Computed values

Cu2CoLa6Ba3 in P-31m by vdW-DF-cx → theoretical E_gap 0.00 eV
VO2 in Pnma by HSE → theoretical E_gap 1.63 eV [experimental value: VO2 (monoclinic, P21/c): optical gap = 0.62 eV (semiconducting phase, just below the 340 K transition, optical measurements)]
Ni6PdFe2 in C2/m by r²SCAN → theoretical E_gap 0.00 eV
Zn3Cd3S2Te4 in P3m1 by r2SCANh → theoretical E_gap 0.95 eV
Al3Ra2BaSi3H3 in R3 by HSE → theoretical E_gap 1.29 eV
Sb4Ta2O11 in P-1, (001)-plane biaxial strain: +1.5% by r2SCANh → theoretical E_gap 3.75 eV
PbZnPt3Sb in P1 by HSE → theoretical E_gap 0.00 eV
ZrSe2O6 in P-3m1 by DSH → theoretical E_gap 6.66 eV
ordered GeSe0.5Te0.5, 2D slab, in-plane strain: +1.5%, biaxial by evGW0@PBEsol → theoretical E_gap 1.15 eV
Ni2GeS4 in Fd-3m, (001)-plane biaxial strain: -3% by HSE (remark: doubtful: the cells may differ in a second way, such as a distortion that only some of them made, so their differences needn't come from the stated change) → theoretical E_gap 0.31 eV
ordered RbI1.5Br0.5 in C2/m by HSE → theoretical E_gap 2.80 eV
Ba3ZrTi2O9 in Amm2, +0.5% biaxial strain in the (001) plane by HSE → theoretical E_gap 3.52 eV